Computed values

rhombohedral HfAl4C4 [R-3m] by r²SCAN -> formation energy per atom -0.39 eV/atom
monoclinic BaNd2Ir2H12Te [P21/m] by r²SCAN (remark: 4f levels left out) -> calculated E_g 1.85 eV
rhombohedral Ge4Se3S [R-3m], start: r²SCAN by G0W0@r2SCAN -> minimum direct gap from r²SCAN-based G₀W₀ 0.48 eV, ΔE_g (direct minus fundamental, G0W0 from r²SCAN) 0.02 eV
orthorhombic BaCH4 (100) surface [Pnma] by r²SCAN -> specific surface energy 0.08 J/m2
Mg3V9O16 [P-4m2] by r²SCAN -> cell volume per atom 10.6 Å^3/atom
trigonal GeNF [P-3m1] by vdW-DF-cx -> mass density 4.26 g/cm^3, signed distance to the hull of all other phases (positive above) 106 meV/atom
monoclinic Ca3WO6 (11-1) surface [P21/c] by r²SCAN -> specific surface energy 1.19 J/m2
trigonal Hf4Mn7Bi4 [P-3m1] by r²SCAN -> rigidity modulus 30 GPa, modulus of elasticity in tension 74 GPa